According to MACE-MPA-0 (machine-learned potential), Mg2Pb3S3Se2 (R-3m) (-2% biaxial strain in the (10-10) plane) has a lowest optical-branch frequency at the BZ center (negative for an imaginary mode) of 26.24 1/cm. According to PBEsol, RbK₄AgSb₂ (R-3m) has a lowest optical-branch frequency at the BZ center (negative for an imaginary mode) of 37.25 1/cm.